## copper (space group Fm-3m), Mn-Si pair (Mn on Cu's site and Si on Cu's site), 3.59 Å pair in a 108-site cell, parent sites 3.57 Å apart, 4 host atoms common to both first shells
r²SCAN results
excess relaxation volume of the pair over the two separated defects combined: -0.2 Å^3
maximum displacement d_max of the host atoms: 0.04 Å
QTAIM atomic charge q(Mn): 0.72 e
shortest Mn-Cu interatomic distance: 2.55 Å
Mn off-site displacement: 0.02 Å
QTAIM atomic charge q(Si): 0.11 e

## ruthenium (space group P6_3/mmc), Cu-C pair (Cu on Ru's site and interstitial C), 1.96 Å pair in a 96-site cell, 4 host atoms common to both first shells, C–Ru coordination number 5
r²SCAN results
excess relaxation volume of the pair over the two separated defects combined: -0.6 Å^3
maximum displacement d_max of the host atoms: 0.10 Å
QTAIM atomic charge q(Cu): 0.20 e
shortest Cu-Ru interatomic distance: 2.56 Å
Cu off-site displacement: 0.14 Å
QTAIM atomic charge q(C): -0.84 e

## molybdenum (space group Im-3m), F-H pair (F off-centre on a vacant Mo site and interstitial H), 108-site supercell, F–H distance 2.37 Å, no shared host neighbors, F coordinated by 5 Mo and H by 3 Mo
r²SCAN results
excess relaxation volume of the pair over the two separated defects combined: -1.8 Å^3
maximum displacement d_max of the host atoms: 0.09 Å
QTAIM atomic charge q(F): -0.79 e
shortest F-Mo interatomic distance: 2.16 Å
F off-site displacement: 1.08 Å
QTAIM atomic charge q(H): -0.40 e